Computed values

rev-vdW-DF2 predicts that the reaction Cu(cyclo[CCH2CH2CHCHCH2CH2CH])* → Cu* + cyclo[CCH2CH2CHCHCH2CH2CH]* on Al-terminated θ-CuAl2(001) (remark: the saddle has no imaginary mode on a rigid slab; the surface itself rearranges) has a Cu-C separation at the saddle point for the dissociating bond of 3.34 Å, a q_ads(TS), net Bader charge of -3.02 e and a zero-point energy contribution to the forward activation barrier of -0.01 eV.

rev-vdW-DF2 predicts that detachment of CH3 from surface-bound Cu(CH3), with both CH3 and Cu staying adsorbed, on Cu(111) has a Cu-C separation at the saddle point for the dissociating bond of 2.78 Å, a ν_imag of the transition state (magnitude, slab frozen) of 86 1/cm, a q_ads(TS), net Bader charge of -0.16 e and a zero-point energy contribution to the forward activation barrier of -0.02 eV.